Simulation summary

Q: What does HSE06 give for WTi$_2$SiC$_4$ in Pm, monoclinic?
A: The electronic density of states near the Fermi level (within about 0.4 eV) is 0.222 states/eV per atom.

Task: estimate the PBEsol result for the (100) face of ordered Mn$_2$Ga$_{0.5}$Al$_{0.5}$ in Cmmm, orthorhombic (7.8 Å film) (remark: doubtful).
Answer: electronic density of states near the Fermi level (within about 0.2 eV) 0.742 states/eV per atom, electron spin polarization in an energy window around E$_F$ 5.39 % and maximum atom-resolved spin moment 1.534 μB

Q: What does HLE17 give for Pt at the Co position in ZrCo$_4$Au in F$\bar{4}$3m, cubic (1 in 16)?
A: The electronic density of states near the Fermi level (within about 0.4 eV) is 0.880 states/eV per atom, the electron spin polarization in an energy window around E$_F$ is -61.46 %, the total spin moment m$_s$ of the cell is 18.8 μB and the maximum atom-resolved spin moment is 1.574 μB.

Q: What does HSE06 give for O at the B position in CaPt$_3$B in P4mm, tetragonal (1 in 8)?
A: The electronic density of states near the Fermi level (within about 0.4 eV) is 0.256 states/eV per atom.